Computed values

β-Ga2O3
functional: r2SCAN
CBM effective mass: 0.27 m_0
experiment: electron mass 0.28 m_e (β, isotropic average, n-type, optical Hall effect)

orthorhombic MgScO(BO3) (space group Pmc21)
functional: r2SCAN shifted to the HSE06 gap
index of refraction along a at a wavelength of 589 nm: 1.76
nb(589 nm): 1.82
nc(589 nm): 1.78

tetragonal YbHCl (space group P4/nmm)
functional: r2SCAN
bulk elastic modulus: 49 GPa

triclinic C30H20Co2N6O8 (space group P-1)
functional: r2SCAN+rVV10
Co 3d orbital occupancy per atom: 7.2
occupied Co 3d band center relative to the valence band maximum: -1.93 eV
C 2p orbital occupancy per atom: 2.5
occupied C 2p band center relative to the valence band maximum: -6.18 eV
O 2p orbital occupancy per atom: 4.7
occupied O 2p band center relative to the valence band maximum: -4.73 eV

orthorhombic LiBaLaTe3 (space group Cmcm)
functional: r2SCAN+rVV10
electron effective mass along a: 0.34 m_0
me*[010]: 0.58 m_0
effective mass of electrons along the crystallographic c axis: 0.79 m_0

monoclinic Y4Fe2InGe4 (space group C2/m)
functional: r2SCAN
DOS at the Fermi level: 0.38 per eV per atom

monoclinic CdTeAt (space group C2/m)
functional: r2SCAN+rVV10
m*e (∥ layers): 0.27 m_0
me* (DOS): 0.37 m_0
conduction band effective density of states Nc at room temperature: 5.6e+18 cm⁻³
gap to the next-higher conduction band: 1.20 eV
hole mass: 0.58 m_0
in-plane hole mass: 0.44 m_0

monoclinic LiAg3Np2S6 (space group C2/m)
functional: r2SCAN
CBM effective mass: 13.00 m_0